{"compound": "Cr3CN", "space_group": "Cmcm", "method": "r²SCAN", "shear modulus [GPa]": 113, "tensile modulus [GPa]": 280}